Calculated properties

| Compound | Symmetry | Case | Functional | Result |
|---|---|---|---|---|
| Al4As3Bi | P-4m2, No. 115 | - | PW91 | calculated band gap 0.56 eV |
| TaHf3C4 | R-3m, No. 166 | - | PBE | density of states within about 0.4 eV of the Fermi level 0.208 states/eV per atom |
| AlGaNAs (11-20) surface | P3m1, No. 156 | 8.8 Å thick film | r2SCAN | surface energy -0.04 J/m² |
| β-gallium(II) sulfide | - | nanosheet, 3-layer slab | PBE+D3(BJ) | electron affinity 3.91 eV |
| ordered Ta0.5Nb0.5P2 | Cm, No. 8 | - | PBE | lattice constant a 8.899 Å; lattice constant b 3.287 Å; lattice constant c 7.552 Å; density 6.846 g/cm³; mean distance to the nearest neighbour 2.468 Å; β of the conventional cell 119.1 ° |
| hafnium carbide | P63/mmc, No. 194 | V_C[0], supercell of 32 atoms | PBE | density of states within about 0.4 eV of the Fermi level 0.150 states/eV per atom |
| Hf4CN3 | R-3m, No. 166 | - | PBEsol | lattice constant a 3.204 Å; lattice constant c 31.33 Å |
| SnHfS4 | P-3m1, No. 164 | Sb_Hf, 11.1% Sb-doped | LDA | calculated widest gap near the Fermi level 0.520 eV; calculated gap between filled and empty levels 0.000 eV |
| ZrN | P63/mmc | - | PBEsol | lattice constant a 3.165 Å; lattice constant c 5.441 Å |
| LuLi2Cl5 (100) surface | I4/m, No. 87 | 8.1 Å thick film | HSE06@PBE | ionization potential 8.53 eV |
| TaK3Sb2O9 | Cmmm, No. 65 | - | PBEsol | mean electron effective mass 0.23 electron masses |
| Ru3AlSc4 | Im-3m, No. 229 | - | PBE | volume 17.2 Å³ per atom |